Simulation summary

formula, symmetry, case, functional, remark, result
(10-10) trigonal Pt-Cu compound PtCu2 surface, "P-3m1, #164", thickness t = 11.6 Å, r²SCAN, -, vacuum work function 4.97 eV
(110) tetragonal cobalt zinc germanide Co2ZnGe surface, "P4/mmm, #123", thickness t = 10.0 Å, HISS, -, density of states within about 0.2 eV of the Fermi energy 0.383 states/eV per atom
tetragonal cerium ruthenium silicide CeRuSi3, "I4mm, #107", "substitutional Os on the Ru site, substitution level 1/5", GGA-PBEsol, -, energy of substitution 0.38 eV
orthorhombic MnCr2TeO8, "Cmmm, #65", "neutral antisite Mn on the Cr sublattice, supercell size: 24 atoms", r²SCAN, not the ground state, average outward displacement of the defect's nearest neighbors -0.026 Å; maximum atomic displacement in the host lattice 0.043 Å
monoclinic Ga3PAs2, "Pm, #6", "neutral As vacancy (site 4 of 4), 24-atom host supercell, chemical potentials taken from the elemental phases", HSE, doubtful: it includes the strain energy of another functional's geometry, formation energy E_f 3.51 eV
MnFe2Al3, P4/mmm, "(101) surface, 5.4 Å film", N12, -, magnetization M 0.70 Bohr magnetons per atom
monoclinic hafnium zirconium nitride Hf4Zr3N8, "C2/m, #12", -, r²SCAN, -, a-axis lattice constant 9.058 Å; unit cell dimension b 9.059 Å; length of lattice vector c 6.398 Å
orthorhombic Rh-Co-Ni-Al compound RhCo2Ni3Al6, "Amm2, #38", "substitutional Fe on the Co site (site 2 of 2), substitution level 1/4", GGA-PBEsol, -, density of states within about 0.4 eV of the Fermi energy 0.480 states/eV per atom